Simulation summary

Experimentally, CuI (F-43m) has a band gap of 2.95 eV (298 K). Within HSE, CuI (C2/m, no. 12) is found to have a computed direct band gap of 0.40 eV.
MgBeSiO₄ (I4̄, no. 82) (start: r²SCAN) was studied in GW (G0W0@r2SCAN), where its computed E_g equals 8.69 eV.
Within r2SCAN+rVV10, K₂Co₂O₅ (C2/m, no. 12) is found to have a formation energy of -1.37 eV atom⁻¹.
LuOsIrB₂ (Fdd2, no. 43) was studied in r²SCAN, where its volume equals 14.3 Å3/atom.
La3AgSiSe7 (P63) was studied in HSE, where its computed direct band gap equals 2.53 eV, its theoretical density equals 5.89 g/cm³ and its energy relative to competing phases equals -44 meV per atom.
RbSr2Br4Cl (I4/mcm) was studied in HSE, where its computed E_g equals 5.86 eV.
Tl₂PbO₂ (Pnma, no. 62) was studied in HSE, where its computed E_g equals 1.22 eV.
Within r2SCAN+rVV10, Ca₂BeSb₂ (Ibam, no. 72) is found to have a computed E_g of 0.28 eV.
BC4N (P3m1) was studied in HSE, where its formation energy equals -0.29 eV atom⁻¹.
ScNiSi₃ (Cmmm, no. 65) was studied in GGA-PBE, where its formation energy equals -0.63 eV atom⁻¹.
Na2SiTeO6 (R-3) was studied in a learned potential, on a structure that the potential relaxed and DFT didn't, where its V_MLIP (MLIP-relaxed geometry, not DFT-relaxed) equals 9.54 Å3/atom, its formation energy from a machine-learning potential on its own relaxed structure without DFT relaxation equals -1.932 eV atom⁻¹ and its ΔE_MLIP vs. competing phases (MLIP-relaxed, not DFT-relaxed) equals 163 meV per atom.
Within r²SCAN, MgNiS4 (P21/c) is found to have a maximum on-site magnetic moment of 1.35 Bohr magnetons, a saturation magnetization of 0.00 T and a magnetic energy difference ΔE = E_other − E_FM (lowest-energy other order) of -77 meV per magnetic atom.
Within rev-vdW-DF2, KCu₄Se₃ (P4/mmm, no. 123) is found to have a volume of 19.4 Å3/atom.
Within r²SCAN, NaRhHg₃ (Pm3̄m, no. 221) is found to have a magnetization M of 0.00 μB/atom.
Within r²SCAN, Li₄TeO₅ (P1̄, no. 2) is found to have a computed direct band gap of 3.92 eV.
Within r2SCAN+D4, Ga2SeS2 (Imm2) is found to have a formation energy of -0.77 eV atom⁻¹.